Computed values

[DFT-r2SCAN] Cr2MgBaO8 (space group #164): shortest Cr–O bond length = 1.63 Å, shortest Mg–O bond length = 2.05 Å, shortest Ba–O bond length = 2.80 Å
[r²SCAN+rVV10] Tl2AgBr3Cl (space group Amm2): shortest Ag–Cl bond length = 2.46 Å, shortest Ag–Br bond length = 2.56 Å, shortest Tl–Cl bond length = 3.24 Å
[r²SCAN+rVV10] PbCa4Po5 (space group #139): shortest Ca–Po bond length = 3.24 Å, shortest Pb–Po bond length = 3.26 Å
[DFT-r2SCAN] Y2EuSi3O10 (space group #2): shortest Si–O bond length = 1.60 Å, shortest Y–O bond length = 2.18 Å, shortest Eu–O bond length = 2.49 Å